{"formula": "tetragonal MgCd2Hg2Se5", "sg": "#119", "case": "-1.2% uniaxial strain along [110]", "xc": "DFT-HSE06", "lowest ω_opt(Γ) (< 0 if imaginary) [cm-1]": 22.74}
{"formula": "trigonal Hg6S3SeTe2", "sg": "#156", "xc": "r2SCAN+rVV10", "ΔH_f [eV atom⁻¹]": -0.18}
{"formula": "red ZnP2", "case": "+4.5% shear strain between [001] and [100]", "xc": "DFT-PBEsol", "strain energy per atom [meV per atom]": 5.708, "shear stress τ [GPa]": 2.096}
{"formula": "tetragonal Ba2BeN2", "sg": "#139", "xc": "DFT-HSE06", "theoretical minimum direct band gap [eV]": 1.620}
{"formula": "trigonal In2Se", "sg": "#164", "xc": "DFT-HSE06", "remark": "doubtful: it includes the strain energy of another functional's geometry", "ΔH_f [eV atom⁻¹]": -0.33}
{"formula": "rhombohedral Pb2Bi2STe4", "sg": "#160", "xc": "DFT-r2SCAN", "orientationally averaged effective hole mass (harmonic average) [m₀]": 0.789}
{"formula": "rhombohedral Ca2Pd3As", "sg": "#166", "xc": "DFT-HSE06", "mean density of states in a window of roughly ±0.2 eV centred on E_F [states/eV per atom]": 0.473}
{"formula": "cubic CSe", "sg": "#198", "xc": "HISS", "theoretical band-gap energy [eV]": 2.79}
{"formula": "orthorhombic Ru3Al5", "sg": "#35", "xc": "DFT-PBEsol", "remark": "doubtful: it relaxed to a cell whose proportions differ from the given one's by over 8%", "cell volume per atom [Å³ per atom]": 13.9}
{"formula": "Ti5Ag", "sg": "Cmmm", "xc": "DFT-r2SCAN", "density ρ [g/cc]": 5.600, "average nearest-neighbor distance [Å]": 2.843, "unit-cell edge length a [Å]": 4.133, "lattice constant b [Å]": 12.18, "lattice constant c [Å]": 4.090, "mean distance d_avg of the 8 nearest atoms from the Ag site [Å]": 2.909}
{"formula": "trigonal Zn4S3Te", "sg": "#156", "xc": "DFT-PBEsol", "bulk modulus B [GPa]": 68}
{"formula": "monoclinic Al4N3P", "sg": "#6", "xc": "DFT-r2SCAN", "lowest ω_opt(Γ) (< 0 if imaginary) [cm-1]": 169.8}
{"formula": "B8P3As4Sb", "sg": "Pm", "xc": "DFT-HSE06", "theoretical minimum direct band gap [eV]": 1.553}
{"formula": "Na2LiSb", "sg": "F-43m", "xc": "TASK", "orientationally averaged effective hole mass (harmonic average) [m₀]": 0.417}
{"formula": "hexagonal TiPtGe", "sg": "#187", "xc": "DFT-r2SCAN", "cell volume per atom [Å³ per atom]": 15.3}
{"formula": "orthorhombic YTaN2O", "sg": "#26", "xc": "HLE17", "remark": "doubtful", "orientationally averaged effective hole mass (harmonic average) [m₀]": 0.753}